First-principles data

NaNi4H7 [I4/mmm, tetragonal]
functional: r2SCAN
density: 5.12 g/cm³
energy above competing phases: 17 meV/atom
cohesive energy: 3.09 eV/atom
states at Fermi level: 0.31 per eV per atom

YSbO4 [P-1]
functional: r2SCAN
density: 6.07 g/cm³
energy above competing phases: -62 meV/atom
cohesive energy: 5.60 eV/atom

SrCdBiH [P4/nmm, tetragonal]
functional: r²SCAN+rVV10
density: 7.17 g/cm³
energy above competing phases: -21 meV/atom
cohesive energy: 2.61 eV/atom

GdIr [Cmcm, orthorhombic]
functional: r2SCAN
density: 13.25 g/cm³
energy above competing phases: 46 meV/atom
cohesive energy: 6.32 eV/atom
states at Fermi level: 0.21 per eV per atom

Li6Sr2Mg [P-3m1]
functional: r2SCAN
density: 1.54 g/cm³
energy above competing phases: 24 meV/atom
cohesive energy: 1.64 eV/atom
states at Fermi level: 0.55 per eV per atom

La3SbN2 [Pmmn, orthorhombic]
functional: r²SCAN+rVV10
density: 6.47 g/cm³
energy above competing phases: 18 meV/atom
cohesive energy: 5.76 eV/atom

Ag2In2TeS3 [C2, monoclinic]
functional: r2SCAN
density: 5.20 g/cm³
energy above competing phases: 21 meV/atom
cohesive energy: 3.22 eV/atom

SrAg2GeS4 [I-42m, tetragonal]
functional: r2SCAN
density: 4.64 g/cm³
cohesive energy: 3.78 eV/atom
measured: density = 4.688 g/cm³ (tetragonal, calculated from X-ray cell)

Y3BeGe2 [Pnma, orthorhombic]
functional: r²SCAN+rVV10
density: 5.33 g/cm³
energy above competing phases: 43 meV/atom
cohesive energy: 4.98 eV/atom
states at Fermi level: 0.28 per eV per atom

Ba2ZnS3 [Pnma, orthorhombic]
functional: r²SCAN+rVV10
density: 4.57 g/cm³
energy above competing phases: -26 meV/atom
cohesive energy: 4.54 eV/atom
measured: density = 4.52 g/cm³ (orthorhombic, calculated from lattice parameters)

ZrRhCu [Cmcm, orthorhombic]
functional: PBEsol
density: 9.05 g/cm³
energy above competing phases: 18 meV/atom
states at Fermi level: 0.68 per eV per atom

ScNiGe [Pnma]
functional: r2SCAN
density: 6.34 g/cm³
energy above competing phases: -59 meV/atom
cohesive energy: 5.04 eV/atom
states at Fermi level: 0.43 per eV per atom